Calculated properties

When Au2Rh2Ba4CN in #139 is calculated with WC, the volume is 25 Å³/atom.

We ran vdW-DF2 on Pd3O8 in #148 (at the lattice parameters of Ni3O8) and found that its density of states within about 0.4 eV of the Fermi energy is 0.505 states/eV per atom.

We ran GGA-PBEsol on Hf2Ir2Co2GaAl in P-4m2 (-1.6% biaxial strain in the (001) plane) and found that its cell length a is 4.270 angstrom, its cell length c is 6.292 angstrom, its ρ is 13.84 g/cm³, its average nearest-neighbor distance ⟨dNN⟩ is 2.646 angstrom, its shortest bond length from Ir to its first coordination sphere is 2.640 angstrom and its maximum distance from Ir to its first-shell neighbors is 2.663 angstrom.

When GaIn5P3Sb3 in #25 is calculated with SevenNet-l3i5 (machine-learned potential), the frequency of the lowest Γ-point optical mode (negative values denote imaginary frequencies) is 32.11 cm^-1.

When Ga3Ge2 in #166 is calculated with r²SCAN, the volume is 19 Å³/atom.

We ran r²SCAN on Bi2Sn2Ca in #194 (remark: doubtful: the cell is unstable against strain in DFT) and found that its elastic constant C11 is 48.71 GPa, its elastic constant C12 is 20.38 GPa, its elastic constant C13 is 16.79 GPa, its elastic constant C33 is 25.75 GPa and its elastic constant C44 is -10.52 GPa.

When CuAg in #123 (+2% uniaxial deformation along [100]) is calculated with BEEF-vdW, the density of states within about 0.2 eV of the Fermi energy is 0.296 states/eV per atom, the avg. Fermi velocity vF is 11.82 10⁵ m/s, the E_strained − E_unstrained is 1.167 meV atom⁻¹ and the uniaxial stress σ (positive in tension) is 1.315 GPa.

We ran WC on Ir4FeRu in #47 and found that its density of states within about 0.2 eV of the Fermi energy is 1.021 states/eV per atom, its DOS spin polarization near EF is -1.84 % and its largest local spin magnetic moment μ_spin is 2.146 μB.

We ran PET-OMat-S (machine-learned potential) on Ni3Co4Pt in #25 (under biaxial strain of -1% in the (010) plane) and found that its volume is 11 Å³/atom.

We ran rVV10 on BaSbTe2F in P21/c and found that its electron effective mass m* is 0.19 m₀.

We ran SevenNet-0 (machine-learned potential) on Y2BaSe3 in #164 (P3m1 ordering, 17% unlike pairs) and found that its total energy with respect to the C2/m-ordered phase is -6.470 meV atom⁻¹.

When C20H14F4O4 in #2 (at p = 1 GPa) is calculated with rVV10 (remark: without LO-TO splitting), the highest optical phonon frequency at Γ is 3180 cm^-1.